{"compound": "melt-quenched amorphous InGaZnO₄ (quench rate 3 K/ps)", "system": "Zn atom (bonded to 4 O at 1.92 to 1.98 Å), defect-free, melt-quenched sample 1", "method": "r²SCAN with semicore states", "remark": "such values missed their lab check; a learned potential made the glass", "⁶⁷Zn C_Q [MHz]": -16.1}